Relaxed structures from a DFT study of the aqueous oxidation of the Si-Si bond of SiH-Si at a corner of a ten-atom cage cut from silicon and capped with H, as on a (111) face (a cluster model of silicon) by ClO⁻; 3 further explicit waters, multistep oxidation

They can include metastable forms and fragments. Learned potentials proposed many of the starting structures.

The reactants' complex (1 Cl, 22 H, 4 O and 10 Si atoms, charge -1, singlet), relaxed in B3LYP-D4 in a continuum of water:
37
pbc="F F F"
Si -3.658 1.052 1.115
Si -1.586 0.814 2.19
Si -1.126 -1.466 2.506
Si -1.083 -2.573 0.437
Si -3.16 -2.316 -0.624
Si -3.601 -0.036 -0.963
Si -1.895 0.899 -2.274
Si 0.182 0.65 -1.207
Si 0.109 1.752 0.863
Si 0.602 -1.639 -0.905
O 4.092 0.578 0.059
Cl 5.771 0.678 0.338
O 3.246 -0.746 2.224
O 3.373 3.052 -0.661
O 3.883 -0.36 -2.438
H -4.737 0.468 1.961
H -3.963 2.497 0.92
H -1.626 1.502 3.513
H 0.197 -1.613 3.177
H -2.157 -2.078 3.39
H -0.808 -4.024 0.653
H -3.15 -3.029 -1.932
H -4.235 -2.917 0.214
H -4.914 0.126 -1.655
H -1.859 0.23 -3.605
H -2.173 2.345 -2.5
H 1.24 1.253 -2.069
H -0.162 3.201 0.648
H 1.409 1.625 1.571
H 0.616 -2.317 -2.231
H 1.924 -1.853 -0.263
H 3.51 -0.244 1.401
H 2.281 -0.683 2.255
H 3.623 2.123 -0.389
H 2.743 2.93 -1.386
H 3.15 0.135 -2.831
H 3.941 -0.016 -1.501

The products' complex (1 Cl, 22 H, 4 O and 10 Si atoms, charge -1, singlet), relaxed in B3LYP-D4 in a continuum of water:
37
pbc="F F F"
Si -0.783 3.294 -1.414
Si -2.145 2.999 0.475
Si -0.771 3.21 2.363
Si 0.832 1.499 2.394
Si 2.076 1.449 0.401
Si 0.766 1.535 -1.549
Si -0.463 -0.427 -1.936
Si -1.762 -0.891 -0.039
Si -3.217 0.909 0.404
Si -0.241 -0.565 2.701
O -0.705 -1.173 1.224
Cl -0.395 -5.166 -1.494
O 1.093 -3.334 0.531
O 2.057 -4.034 -3.161
O 3.117 -2.445 -1.076
H -0.078 4.602 -1.304
H -1.61 3.32 -2.652
H -3.192 4.061 0.513
H -1.582 3.142 3.61
H -0.099 4.539 2.32
H 1.761 1.71 3.542
H 2.985 2.63 0.388
H 2.926 0.226 0.381
H 1.685 1.771 -2.701
H 0.43 -1.568 -2.261
H -1.374 -0.193 -3.091
H -2.568 -2.127 -0.217
H -3.967 0.677 1.671
H -4.198 0.919 -0.718
H -1.445 -0.43 3.564
H 0.674 -1.566 3.299
H 0.472 -2.624 0.78
H 0.58 -3.915 -0.086
H 2.472 -3.439 -2.498
H 1.279 -4.404 -2.686
H 2.389 -2.694 -0.452
H 3.001 -1.494 -1.225

An intermediate (1 Cl, 22 H, 4 O and 10 Si atoms, charge -1, singlet), relaxed in B3LYP-D4 in a continuum of water:
37
pbc="F F F"
Si -3.605 -0.461 1.951
Si -2.201 1.393 2.262
Si -0.381 0.785 3.606
Si 0.853 -0.854 2.466
Si -0.555 -2.732 2.442
Si -2.383 -2.254 1.056
Si -1.512 -1.605 -1.021
Si -0.138 0.293 -0.853
Si -1.331 2.032 0.182
Si 1.866 -0.194 0.313
O 2.712 0.325 -1.397
Cl 4.439 0.24 -1.418
O 1.878 1.525 -4.944
O 2.329 2.83 -2.465
O 2.125 -1.024 -3.719
H -4.205 -0.863 3.256
H -4.73 -0.104 1.04
H -2.986 2.519 2.852
H -0.873 0.34 4.944
H 0.445 2.007 3.845
H 1.974 -1.219 3.401
H -1.044 -3.13 3.795
H 0.151 -3.922 1.88
H -3.282 -3.434 0.884
H -2.625 -1.299 -1.967
H -0.734 -2.73 -1.614
H 0.074 0.747 -2.258
H -0.438 3.215 0.352
H -2.438 2.45 -0.727
H 2.533 -1.523 0.189
H 2.656 0.881 0.981
H 2.005 2.064 -4.133
H 1.924 0.602 -4.61
H 1.523 3.227 -2.102
H 2.415 1.959 -2.005
H 1.277 -1.484 -3.625
H 2.283 -0.599 -2.84
